DFT results

the dissociative attachment of a free electron to HfCl4(C2H4) (gas phase, products HfCl3(C2H4)⁻ and Cl) was studied in r²SCAN-D4//ωB97X-D3(BJ) (remark: not checked against measurements), where its thermochemical threshold energy at 0 K equals 1.75 eV.
the gas-phase DEA reaction HCOF + e⁻ → HCO + F⁻ was studied in PBE0-D3(BJ)//ωB97X-D3(BJ) (remark: not checked against measurements), where its thermochemical threshold energy at 0 K equals 1.89 eV.
the gas-phase dipolar dissociation e⁻ + MoI → Mo⁺ + I⁻ + e⁻ was studied in B2GP-PLYP-D3(BJ)//ωB97X-D3(BJ) (remark: not checked against measurements), where its thermochemical threshold energy at 0 K equals 6.80 eV.
Within r²SCAN-D4//ωB97X-D3(BJ), the gas-phase electron-impact dissociative ionization CF3CH2I + e⁻ → F⁺ + CH2ICF2 + 2e⁻ (parent molecule: 1,1,1-trifluoro-2-iodoethane) is found to have a thermochemical threshold energy at 0 K of 22.49 eV.